Calculated properties

According to r2SCAN, orthorhombic tantalum vanadium chromium boride (Ta4V13Cr3B16) (Pmmm) (remark: the magnetic order is undecided) has a magnetization M of 0.02 μ_B/atom.
According to r2SCAN, a (111) slab of tetragonal manganese copper aluminum germanide (Mn4CuAl4Ge) (P4/m) has an E_surf of 1.55 J/m2.
According to PBEsol, tetragonal intermetallic Ni6PtGa (P4/mmm) has a shear modulus μ of 83 GPa and a Young's modulus of 220 GPa.
At the HSE06 level, AlVO4 (P3121) shows a mean atomic volume of 16.8 Å³ per atom.
At the r2SCAN+rVV10 level, tetragonal intermetallic Ti2Ni3Bi3 (P4/mmm) (remark: the magnetic order is undecided) shows a magnetization M of 0.00 μ_B/atom.
At the r2SCAN level, a (20-1) slab of monoclinic scandium rhodium silicide (Sc2RhSi2) (C2/m) shows a work function Φ of 3.44 eV.
At the r2SCAN level, Ba2Ag4O3 (Cmcm) shows a mean atomic volume of 18.2 Å³ per atom.
Measurements on BaFe2O4 (orthorhombic, Cmc21) find a Néel temperature of 880 K. At the HSE06 fit to orders, Monte Carlo level, hexagonal barium iron oxide (BaFe2O4) (P6322) (transition: Néel) shows an antiferromagnetic ordering temperature T_N by HSE06 total-energy mapping of 848 K.
According to PET-MAD, harmonic, on a structure that the potential relaxed and DFT didn't, orthorhombic Ge3WN4 (Pmc21) has a MLIP-predicted lowest ω_opt(Γ) (< 0 if imaginary) of 5 cm-1, a highest Γ-point phonon frequency without LO-TO splitting (machine-learning potential) of 916 cm-1, a phonon ω_min over cell-doubling q (ML potential, < 0 if imaginary) of -114 cm-1, a MLIP minimum phonon frequency ω_min (negative if imaginary, otherwise 0) of -114 cm-1 and a maximum phonon frequency (machine-learning potential) of 916 cm-1.
According to r2SCAN, monoclinic Ba4Zn3Fe2Ge3O16 (P21) has a shear modulus μ of 34 GPa and a Young's modulus of 88 GPa.
At the r2SCAN+DMFT on the frontier bands at 600 K with U = 3.5 eV and J = 0.35 eV level, Sr2MoO4 (Cmce) (u: 3.5, j: 0.35, bands: r2scan, kelvin: 600) shows an instantaneous on-site magnetic moment along a single axis from dynamical mean-field theory applied to the frontier bands of 1.94 μ_B.
At the r2SCAN+DMFT at 600 K level, Magnéli phase Ti6O11 (P-1) shows a fraction of states at the poorer edge of the gap from a single magnetic species in dynamical mean-field theory of 46 %.